First-principles data

a shorted capacitor of wurtzite ZnO (0001) between N-ended WN(0001) electrodes, 8 cation planes thick, NiAs-type WN strained to fit the film, abrupt single-domain model, at the interface that the polarization points away from; r2SCAN+rVV10 (remark: not checked against measurements; an electrode reconstructed); N$_{contacts}$/A for Zn(film)–N(electrode) 3.7 per nm²; smallest interatomic separation between film-side Zn and electrode-side N 2.08 Å; average length of interfacial contacts between Zn atoms of the film and N atoms of the electrode 2.08 Å; N$_{contacts}$/A for O(film)–W(electrode) 11.1 per nm²; smallest interatomic separation between film-side O and electrode-side W 2.12 Å; average length of interfacial contacts between O atoms of the film and W atoms of the electrode 2.13 Å